| Formula | Space group | System | Theory | ⟨dNN⟩ [angstrom] | Distance between the top and bottom atomic planes of the slab [angstrom] | Minimum atomic pair distance r_min [angstrom] |
|---|---|---|---|---|---|---|
| alpha-iron(111) | - | thickness t = 4.1 Å | GGA-PBE | 2.333 | 3.105 | 2.306 |
| hexagonal sodium antimonide(0001) | #194 | thickness t = 19.1 Å | r²SCAN | 3.099 | 17.13 | 3.072 |